Calculated properties

[DFT-LDA] HfZrTiSnS₈ (#10): average DOS within approximately ±0.4 eV of the Fermi level = 0.139 states/eV per atom
[r2SCAN meta-GGA] Mo₄Pd₃Pt₅ (#5): average DOS within approximately ±0.4 eV of the Fermi level = 0.600 states/eV per atom, mixing energy relative to MoPt₂ and MoPd₂ in the Immm structure = -20.11 meV per atom
[WC] La4Au3Cu (Pmm2): average DOS within approximately ±0.4 eV of the Fermi level = 0.891 states/eV per atom
[r2SCAN meta-GGA] Sc₃N₂ (#164), neutral N vacancy, 35-atom cell: average DOS within approximately ±0.4 eV of the Fermi level = 0.465 states/eV per atom
[HSE06 hybrid DFT] In₄Al₂N₅As (#8): average DOS within approximately ±0.4 eV of the Fermi level = 0.053 states/eV per atom
[DFT (PBEsol)] Mg₃RhAg₂ (#123), substitutional Au on the Mg site (13-fold site), 1 in 12: average DOS within approximately ±0.4 eV of the Fermi level = 0.327 states/eV per atom
[DFT-LDA] Al₂PAs (#12), substitutional Si on the P site, 1 in 12: average DOS within approximately ±0.4 eV of the Fermi level = 0.255 states/eV per atom
[DFT-LDA] Y₁₂In₃Al (#123), substitutional Tl on the In site (site 2 of 2), 1 in 6: average DOS within approximately ±0.4 eV of the Fermi level = 1.205 states/eV per atom